Computed values

A neutral vacancy on the Se sublattice (V_Se) (site 4 of 4) in monoclinic ordered PtS₀.₂₅SeTe₀.₇₅ (Cm, No. 8) (24-atom host supercell) was studied in BEEF-vdW, where its density of states within about 0.4 eV of the Fermi level equals 0.334 states/eV per atom.
Within DFT-HSE06, Se substituting for As (4-fold site) in CdAs4 (P21/c) (1 in 24) (remark: doubtful: it includes the strain energy of another functional's geometry) is found to have a substitution energy of 0.4 eV.